| compound | case | method | remark | isotropic ¹H HFCC [MHz] | ¹H HFCC (smallest-magnitude principal component) [MHz] | principal value of A(¹H) with the second-largest magnitude [MHz] | A_max(¹H) (hyperfine principal value of largest magnitude) [MHz] |
|---|---|---|---|---|---|---|---|
| amorphous phase of In-Ga-Zn-O with 2:1:1 cation stoichiometry | H atom (neighbours Ga at 1.73 Å (which has 3 O), In at 1.91 Å (3 O); nearest O at 2.58 and 2.66 Å) at an O vacancy holding one H (charge 0; as H on metal; the missing O was bonded to 2 In and 1 Ga; nearest metals In at 1.7 Å, Ga at 2.0 Å, In at 2.2 Å, Zn at 3.8 Å and In at 3.9 Å) | r2SCAN | not checked against measurements; a learned potential made the glass; it may ionize in a larger cell; this form is never the stable one in HSE06 | 227 | 222 | 226 | 235 |
| amorphous phase of In-Ga-Zn-O with 1:1:4 cation stoichiometry | H atom (neighbours Zn at 1.64 Å (which has 3 O), In at 2.13 Å (6 O); nearest O at 2.60 and 2.65 Å) at an O vacancy with one H 2.3 Å away (charge 0; as H on metal; the missing O was bonded to 1 In and 3 Zn; the metals nearest to the vacant site are Zn at 1.7 Å, Zn at 1.8 Å, Zn at 1.8 Å, In at 2.3 Å and Ga at 3.6 Å) | HSE06 on r2SCAN geometries | not checked against measurements; a learned potential made the glass; it may ionize in a larger cell; this form is never the stable one in HSE06 | 134 | 130 | 133 | 137 |